DFT (r2SCAN) run on a-InGaZnO4 at a low density of 5.53 g/cm³, O atom (bonded to 1 In, 1 Ga and 2 Zn; to 1 In, 1 Ga and 1 Zn without the defect; 3.41 Å from the defect) at interstitial H (charge +1; as a hydroxyl; nearest metals Ga at 2.3 Å, Zn at 2.6 Å, Zn at 2.9 Å, Zn at 3.6 Å and Zn at 3.6 Å) (remark: not checked against measurements; a learned potential made the glass; includes a lasting rearrangement of the glass; without the cell's charged background, about 0.2 eV higher per unit of positive charge; with the core hole its sign may differ) finished: initial-state oxygen 1s core-electron binding energy minus its mean value in the film without defects = 0.47 eV, initial-state oxygen 1s core-electron binding energy minus that of the same atom without the defect = 0.59 eV
optB88-vdW//rev-vdW-DF2 run on surface reaction Ir(CH2CHCH2)(CH2CHCH)_ads → Ir(CH2CHCH2)_ads + CH2CHCH_ads over Ir(211) (remark: this method puts whole depositions too far uphill) finished: reaction energy relative to isolated adsorbed species, without coadsorbate interactions = -0.42 eV
ωB97M-V//ωB97X-D3(BJ) run on gas-phase dissociative ionization e⁻ + GeMeCl3 → GeMeCl2⁺ + Cl + 2 e⁻ (remark: not checked against measurements) finished: thermodynamic threshold energy at 0 K = 11.67 eV
ωB97M-V//r²SCAN+rVV10 run on amorphous TiO2 surface bearing 4.1 OH groups per nm², reaction O-H* + Ru(tmm)(CO)3 → O-Ru(CO)3(tmm·H)* (Ru(tmm)(CO)3 = tricarbonyl(trimethylenemethane)ruthenium) at a full inhibitor layer of acetylacetone (enol) (bound by Hacac + OH* → C5H7O2* + H2O; 2.0 per nm²), simulation cell cross-section 1.46 nm² (remark: not checked against measurements; from a constrained structure, not a true saddle; one patch of a glass that a learned potential made) finished: transition-state level, with the zero of energy at the separated reactants = 0.74 eV, activation energy from the adsorbed state = 1.62 eV
DFT-PBEsol run on cubic rocksalt (B1) GaN with lithium and zirconium substituting 2.08% and 4.17% of the cations, respectively, zero stress, one Ga45Zr2LiN48 special quasirandom structure (SQS) (remark: the same calculation in r2SCAN+rVV10 missed its lab check) finished: relative energy with respect to the wurtzite phase = 738.1 meV per formula unit
DFT-PBEsol run on a single Ru adatom at an A step (with a square microfacet), with Bi in every third site of its edge, of Ru(0001) (remark: the adatom is metastable, as it's lower once it enters or rearranges the surface; functionals disagree on its spin; the added element's arrangement is assumed) finished: energy change on moving from the terrace to the foot of the step = -1.266 eV
a mean-field microkinetic model on RPBE//rev-vdW-DF2 (worse than guessing on published processes) run on thermal ALD of NiAl on Al/Ni-terminated NiAl(110) from Ni(EtCp)2, then AlH3(N(CH3)3), doses: 10 Pa for 2 s then 100 Pa for 10 s, with 5 s purges (remark: this model missed its lab check; growth from the precursor alone may be false; the model has no sink for the precursor's carbon, so any that stays limits growth; the cycles deposit an excess of the co-reactant's metal; the co-reactant alone keeps depositing its own metal) finished: net growth per cycle (GPC) of Al at 100 °C = 460000 atoms/nm², net growth per cycle (GPC) of Ni at 100 °C = 0.00 atoms/nm², net growth per cycle (GPC) of Al at 200 °C = 1.2e+07 atoms/nm², net growth per cycle (GPC) of Ni at 200 °C = 0.00 atoms/nm², net growth per cycle (GPC) of Al at 300 °C = 1.2e+07 atoms/nm², net growth per cycle (GPC) of Ni at 300 °C = 0.00 atoms/nm²
r²SCAN with semicore states run on amorphous In-Ga-Zn-O (In:Ga:Zn = 4:1:1), O atom (bonded to 2 In and 2 Ga at 1.91 to 2.40 Å), undefected host, quenched structure no. 3 (remark: such values missed their lab check; a learned potential made the glass) finished: ¹⁷O NMR quadrupolar coupling parameter C_Q = 2.57 MHz